Simulation summary

| Crystal | Symmetry | Theory | Remark | Energy of mixing ΔE_mix (reference states: Ba4P2O and Ba4P2S, both in space group Cmce) [meV/atom] |
|---|---|---|---|---|
| Ba8P4SO | C2/m | DFT (r2SCAN) | doubtful: the cell and its end members may not have kept one structure | 6.843 |